DFT results

Within transition-state theory on r²SCAN+rVV10 (no better than guessing on published processes), the initial uptake of (cyclopentadienyl)tris(dimethylamido)hafnium after the inhibitor 2,2,6,6-tetramethyl-3,5-heptanedione (enol) (100 Pa; a full layer wherever it stays) on clean copper (111) versus OH-terminated amorphous SiO2 (4.1 OH/nm²) (p_precursor = 10 Pa) (remark: this method missed its lab check on sticking probabilities; first steps on ideal surfaces, not a film's selectivity; one patch of a glass that a learned potential made; the slab has a lower form; this approach missed its lab check on selectivity; uptake on Cu(111) is rough; uptake on SiO2 may be too low) is found to have a base-10 logarithm of the uptake rate on Cu(111) relative to SiO2 at 150 °C of -7.6, a base-10 logarithm of the uptake rate on Cu(111) relative to SiO2 at 250 °C of 7.9 and a base-10 logarithm of the uptake rate on Cu(111) relative to SiO2 at 350 °C of 7.2.